First-principles data

Ba3SnP3 in P2_1/c, monoclinic, evaluated at temperature T = 600 K by r²SCAN+rVV10 => 50% quantile of the κ_L-weighted phonon frequency distribution 28 cm^-1, 90% quantile of the κ_L-weighted phonon frequency distribution 92 cm^-1
titanite-type CaGe2O5 in C2/c, monoclinic, evaluated at temperature T = 300 K by DFT-r2SCAN => 50% quantile of the κ_L-weighted phonon frequency distribution 75 cm^-1, 90% quantile of the κ_L-weighted phonon frequency distribution 236 cm^-1
barium holmium tantalate in I4/m, tetragonal, evaluated at temperature T = 300 K by DFT-r2SCAN => 50% quantile of the κ_L-weighted phonon frequency distribution 116 cm^-1, 90% quantile of the κ_L-weighted phonon frequency distribution 334 cm^-1
NiPt3Si4 in P21/m, at 300 K by DFT-r2SCAN => 50% quantile of the κ_L-weighted phonon frequency distribution 53 cm^-1, 90% quantile of the κ_L-weighted phonon frequency distribution 134 cm^-1
PtAlO4 in I4_1md, tetragonal, evaluated at temperature T = 300 K by DFT-r2SCAN => 50% quantile of the κ_L-weighted phonon frequency distribution 85 cm^-1, 90% quantile of the κ_L-weighted phonon frequency distribution 187 cm^-1
Si7C in P-43m, cubic, evaluated at temperature T = 300 K by DFT-r2SCAN => 50% quantile of the κ_L-weighted phonon frequency distribution 114 cm^-1, 90% quantile of the κ_L-weighted phonon frequency distribution 211 cm^-1
SrHCl in P4/nmm, at 300 K by DFT-r2SCAN => 50% quantile of the κ_L-weighted phonon frequency distribution 82 cm^-1, 90% quantile of the κ_L-weighted phonon frequency distribution 144 cm^-1
erbium cobaltate perovskite, evaluated at temperature T = 600 K by r²SCAN+U => 50% quantile of the κ_L-weighted phonon frequency distribution 71 cm^-1, 90% quantile of the κ_L-weighted phonon frequency distribution 286 cm^-1